Simulation summary

r²SCAN predicts that tetragonal MgScTi2CN3 (#123) has an E_form of -1.5 eV/atom.
r2SCAN+rVV10 predicts that cubic ordered Mg0.75Cd0.25Te (#215) has an E_form of -0.9 eV/atom.
r²SCAN predicts that monoclinic Tl2TiO3 (#4) has an E_form of -2.0 eV/atom.
r2SCAN+rVV10 predicts that triclinic K2AgAl13Te20 (#1) has an E_form of -0.6 eV/atom.
r2SCAN+rVV10 predicts that rhombohedral CsTiTe2 (#166) (spin-unpolarized) has an E_form of -1.0 eV/atom.
r²SCAN gives Sc2Hf5Nb3C10 (P21/m) an E_form of -0.9 eV/atom.
r²SCAN predicts that monoclinic TiSi8N12 (#6) has an E_form of -1.3 eV/atom.
r2SCAN+rVV10 predicts that tetragonal NiAuGa (#99) has an E_form of -0.2 eV/atom.
rev-vdW-DF2 gives rhombohedral Bi2Se3 (R-3m) an E_form of -0.4 eV/atom. In the lab, it shows a formation enthalpy of -140.2 kJ/mol, or -0.2906 eV/atom (298 K).
r²SCAN gives triclinic AgZn3AlTeS4 (#1) an E_form of -0.8 eV/atom.
r²SCAN gives hexagonal Tl3Hf2Zr4N4 (#187) an E_form of -1.2 eV/atom.
r²SCAN gives rhombohedral yttria (#167) an E_form of -3.8 eV/atom. Experiment gives Y2O3 (C) a formation enthalpy of -1905.3 kJ/mol (298 K).
r²SCAN predicts that monoclinic Ta11WB6 (#8) has an E_form of -0.6 eV/atom.
r²SCAN predicts that orthorhombic Zr7In3N2 (#65) has an E_form of -0.9 eV/atom.
r²SCAN gives cubic RhPtP (#216) an E_form of -0.6 eV/atom.
r²SCAN predicts that monoclinic Zn4Ta3NF20 (#12) has an E_form of -3.0 eV/atom.